{"formula": "ordered W₀.₂₅Mo₀.₇₅", "sg": "Fm3̄m", "case": "(110) facet", "xc": "r2SCAN meta-GGA", "surface formation energy [J m⁻²]": 3.15}
{"formula": "PdSeS", "sg": "P2₁2₁2₁", "xc": "strained cells' levels (r2SCAN, without spin-orbit coupling)", "electron deformation potential [eV]": 2.5}